AlGaNP [Pm], 1 + 1 superlattice | MACE-MPA-0 (machine-learned potential) | compression modulus 99 GPa
zinc-blende AlP [F-43m] | GFN1-xTB (tight binding) | compression modulus 69 GPa; vs observed: bulk modulus 95 GPa
monoclinic PdIrCo4Pt2 intermetallic [P2/m], 1/1 superlattice | SevenNet-0 (machine-learned potential) | compression modulus 207 GPa
monoclinic GaInNAs [Pc], 2/2 superlattice | MACE-MPA-0 (machine-learned potential) | compression modulus 72 GPa
ZrTiSe4 [P-3m1] | PBE+D3(BJ) | compression modulus 39 GPa
PdAuBi8 [C222] | MACE-MPA-0 (machine-learned potential) | compression modulus 54 GPa
tetragonal ThNBr [P4/nmm] | PET-MAD-S 1.6 (machine-learned potential) | compression modulus 53 GPa
MoCrAlC [P63mc] | PET-OMat-S (machine-learned potential) | compression modulus 175 GPa
Al2AsP [R3m] | SevenNet-l3i5 (machine-learned potential) | compression modulus 77 GPa
tetragonal SnZnSbAs [P-4], 2/2 superlattice | PET-MAD-S 1.6 (machine-learned potential) | compression modulus 51 GPa
ZB GaAs | PET-OMAD-S (machine-learned potential) | compression modulus 64 GPa; vs observed: bulk modulus 75.5 GPa
monoclinic VWTaTiC2 [Pm], 1/1 superlattice | PET-MAD-S 1.6 (machine-learned potential) | compression modulus 237 GPa